DFT results

Task: estimate the DFT (r2SCAN) result for MgTeO4 (space group Cmmm, no. 65).
Answer: calculated smallest valence-to-conduction band separation at the same k-point 1.65 eV

Q: What does hybrid DFT (HSE06) give for ZnAl2As2S (space group Cmc21, no. 36)?
A: The calculated smallest valence-to-conduction band separation at the same k-point is 2.95 eV, the calculated energy gap including spin-orbit interaction is 2.88 eV, the mass per unit volume is 3.81 g/cm3 and the E_hull (compound itself excluded from the hull) is 15 meV atom⁻¹.

As measured, ICl3 (P-1) has a density of 3.202 g/cm³.
Q: What does HSE06+D3 give for ICl3 (space group Pnma)?
A: The calculated smallest valence-to-conduction band separation at the same k-point is 2.68 eV, the mass per unit volume is 3.41 g/cm3 and the E_hull (compound itself excluded from the hull) is 50 meV atom⁻¹.

Q: What does hybrid DFT (HSE06) give for GeMoO4 (space group Cmmm, no. 65)?
A: The calculated smallest valence-to-conduction band separation at the same k-point is 1.59 eV.

Task: estimate the hybrid DFT (HSE06) result for ZnAlSbTe (space group Pmm2, no. 25).
Answer: calculated smallest valence-to-conduction band separation at the same k-point 1.54 eV

Q: What does hybrid DFT (HSE06) give for CaAl9Bi2Sb7Te (space group R3m, no. 160)?
A: The calculated smallest valence-to-conduction band separation at the same k-point is 1.28 eV.

Task: estimate the hybrid DFT (HSE06) result for RbGeF3 (space group Pna21, no. 33).
Answer: calculated smallest valence-to-conduction band separation at the same k-point 5.70 eV

Q: What does hybrid DFT (HSE06) give for Li2BiSbSeS3 (space group R3m)?
A: The calculated smallest valence-to-conduction band separation at the same k-point is 1.58 eV.

Q: What does DFT (r2SCAN) give for YSb3S6 (space group Pmn21)?
A: The calculated smallest valence-to-conduction band separation at the same k-point is 1.51 eV.

Q: What does hybrid DFT (HSE06) give for Cs2Cd2Te3 (cesium cadmium telluride) (space group P41212, no. 92)?
A: The calculated smallest valence-to-conduction band separation at the same k-point is 1.50 eV.

Task: estimate the hybrid DFT (HSE06) result for WAsS (space group R-3m, no. 166).
Answer: calculated smallest valence-to-conduction band separation at the same k-point 1.34 eV and calculated energy gap including spin-orbit interaction 0.68 eV

Task: estimate the DFT (r2SCAN) result for Al4GeC4 (space group P63mc, no. 186).
Answer: calculated smallest valence-to-conduction band separation at the same k-point 1.91 eV

In experiments on GeS2 (phase not stated), the band gap is 3.4 eV and the density is 2.94 g/cm³ (287 K).
Task: estimate the hybrid DFT (HSE06) result for GeS2 (space group I-42d, no. 122).
Answer: calculated smallest valence-to-conduction band separation at the same k-point 3.88 eV, calculated energy gap including spin-orbit interaction 3.78 eV, mass per unit volume 3.07 g/cm3 and E_hull (compound itself excluded from the hull) 29 meV atom⁻¹

Q: What does hybrid DFT (HSE06) give for KZnCrO4F (space group Pna21, no. 33)?
A: The calculated smallest valence-to-conduction band separation at the same k-point is 3.82 eV.

As measured, CaWO4 (I41/a) has a density of 6.1 g/cm³ (scheelite, synthetic).
Q: What does hybrid DFT (HSE06) give for CaWO4 (calcium tungsten oxide) (space group I41/a, no. 88)?
A: The calculated smallest valence-to-conduction band separation at the same k-point is 5.83 eV, the mass per unit volume is 6.05 g/cm3 and the E_hull (compound itself excluded from the hull) is -115 meV atom⁻¹.

Q: What does hybrid DFT (HSE06) give for KTe2O6 (space group C2/m, no. 12)?
A: The calculated smallest valence-to-conduction band separation at the same k-point is 2.74 eV.